First-principles data

Task: estimate the r2SCAN+D3(BJ) result for Sr4CuAg3Zn2 [Cm] (+1% biaxial strain in the (001) plane).
Answer: computed band gap Eg 0.00 eV

Measurements on CaCuO2 (P4/mmm) find an ordered moment of 0.51 μB (for Cu).
Q: What does optB88-vdW give for CaCuO2 [Pmmn] (remark: doubtful: it relaxed to a cell whose proportions differ from the given one's by over 8%)?
A: The mean density of states in a window of roughly ±0.2 eV centred on EF is 1.254 states/eV per atom and the largest single-site spin moment (m_max) is 0.004 μB.

In the lab, V2AlC (P63/mmc) shows a = 2.913, c = 13.14 Å (H phase (Cr2AlC type)) and a density of 4.81 g/cm³ (polycrystal).
Q: What does r2SCAN give for V2AlC MAX phase [P63/mmc]?
A: The cell length a is 2.886 angstrom, the c-axis lattice parameter is 13.12 angstrom, the theoretical density is 4.945 g/cc, the mean NN distance is 2.190 angstrom, the d_min(V–first shell) is 2.013 angstrom and the maximum first-shell bond length around vanadium is 2.013 angstrom.

Q: What does PBEsol give for VNi7 [P-6m2] (on the lattice of HfNi7)?
A: The B0 is 156 GPa.

Task: estimate the LDA result for LaMnSiN [P4/nmm] (-3.6% uniaxial deformation along [001]).
Answer: E_strained − E_unstrained 15.61 meV atom⁻¹ and uniaxial stress (+ tensile, − compressive) -9.289 GPa

Task: estimate the optPBE-vdW result for CaLa2MnO6 [R-3].
Answer: formation energy -3.14 eV/atom

Task: estimate the MACE-MPA-0 (machine-learned potential) result for K6Bi2SC4O16 [Fd-3] (remark: without LO-TO splitting).
Answer: highest-frequency Γ mode without LO–TO splitting 1295 1/cm

Task: estimate the PBEsol result for CaCd [Pnma].
Answer: cell volume per atom 28.6 Å3/atom

Task: estimate the PBEsol result for Mg2Ta2O7 [C2/m] (-0.5% uniaxial strain along [100]).
Answer: strong-absorption onset (α = 10 μm⁻¹) 4.517 eV, R(589 nm) 11.87 %, optical constant n at 589 nm 2.051, k at 589 nm 0.000, optical constant n at 193 nm 2.425 and k at 193 nm 0.728

Task: estimate the MACE-MPA-0 (machine-learned potential) result for CsCoBr3 [P63/mmc] (remark: without LO-TO splitting).
Answer: highest-frequency Γ mode without LO–TO splitting 184 1/cm

Q: What does PBEsol give for VTa5C6 [C2/m]?
A: The cell volume per atom is 10.7 Å3/atom.

Task: estimate the r2SCAN+SOC result for Cs2UI6 [P-3m1] (remark: doubtful).
Answer: mean density of states in a window of roughly ±0.2 eV centred on EF 0.465 states/eV per atom

Q: What does PET-OMat-S (machine-learned potential) give for TiW2Mo4Al [R3m] (-2% uniaxial deformation along [0001])?
A: The cell volume per atom is 15.6 Å3/atom.

Task: estimate the LDA result for Ta2MoOs [Fm-3m] (+1.5% isotropic strain within the (111) plane).
Answer: mean density of states in a window of roughly ±0.2 eV centred on EF 0.285 states/eV per atom and avg. Fermi velocity vF 4.681 10⁵ m/s

Q: What does PBEsol give for Sn4GeSiC2 [Pm] (+1.5% uniaxial deformation along [100])?
A: The mean density of states in a window of roughly ±0.2 eV centred on EF is 0.237 states/eV per atom, the E_strained − E_unstrained is 1.799 meV atom⁻¹ and the uniaxial stress (+ tensile, − compressive) is 1.792 GPa.

Task: estimate the LDA result for C10H4N2S2 [P-1].
Answer: directional harmonic mean hole mass ⟨1/mh*⟩⁻¹ 1.802 mₑ

Task: estimate the r2SCAN result for PtNi2Si [I-4m2] (constrained to the PtNi2Ga lattice).
Answer: mean NN distance 2.580 angstrom and average distance from the Si site to its 12 nearest neighbors 2.606 angstrom

Q: What does PBEsol give for TiPt3Li2 [Cmmm]?
A: The B0 is 152 GPa.

Q: What does r2SCAN give for Co2FePd [P4/nmm]?
A: The cell volume per atom is 12.2 Å3/atom.

Task: estimate the PBEsol result for Ru3OsTe4Se4 [C2/m] (+0.75% uniaxial deformation along [100]).
Answer: cell volume per atom 20.6 Å3/atom

Q: What does r2SCAN give for Sc4Bi3Se [Cmmm] (at 4.5 gigapascals)?
A: The maximum first-shell bond length around scandium is 2.965 angstrom and the volumetric change is -5.749 %.

Task: estimate the r2SCAN+D3(BJ) result for C6Br3Cl3 [C2/c].
Answer: first-shell ⟨d⟩ at the Cl site 1.704 angstrom

Task: estimate the r2SCAN result for MoClI3 [P63mc] (remark: doubtful: it includes the strain energy of another functional's geometry).
Answer: formation energy -0.55 eV/atom

Q: What does TASK give for Li2Ta2SeTe3 [P3m1] (at 2 gigapascals)?
A: The computed lowest direct bandgap is 0.976 eV.

Task: estimate the PBEsol+D3(BJ) result for Hg7S2Te5 [R3m] (remark: doubtful: it includes the strain energy of another functional's geometry).
Answer: formation energy -0.06 eV/atom

Q: What does PBEsol give for MgHg3S4 [R3m] (-1% uniaxial deformation along [1-100])?
A: The E_strained − E_unstrained is 0.354 meV atom⁻¹ and the uniaxial stress (+ tensile, − compressive) is -0.443 GPa.

Q: What does HSE06@PBE give for a sheet of PbI2 (+1% biaxial strain in its plane)?
A: The electron affinity χ is 3.77 eV.

Q: What does r2SCAN give for V3C [Pmmn]?
A: The theoretical density is 5.922 g/cc, the mean NN distance is 1.995 angstrom, the cell length a is 4.189 angstrom, the b-axis length is 7.877 angstrom, the c-axis lattice parameter is 2.801 angstrom and the min. NN distance for V is 1.960 angstrom.

Q: What does BLYP give for tetragonal palladium(II) fluoride?
A: The mean density of states in a window of roughly ±0.2 eV centred on EF is 0.810 states/eV per atom.

Task: estimate the PBEsol result for NiAu3In [I4mm] (-2% isotropic strain within the (100) plane).
Answer: mean density of states in a window of roughly ±0.2 eV centred on EF 0.514 states/eV per atom, E_strained − E_unstrained -0.281 meV atom⁻¹ and average in-plane stress (tensile positive) 0.028 GPa

Task: estimate the PBEsol result for CrPt4 [P-1] (-3.6% equibiaxial strain in (100), other strain components zero).
Answer: mean density of states in a window of roughly ±0.4 eV centred on EF 1.092 states/eV per atom, largest single-site spin moment (m_max) 1.618 μB, E_strained − E_unstrained 76.04 meV atom⁻¹ and average in-plane stress (tensile positive) -25.82 GPa

Q: What does SevenNet-0 (machine-learned potential) give for lithium orthoantimonate (Li3SbO4) [I4/mmm]?
A: The formation energy is -1.83 eV/atom.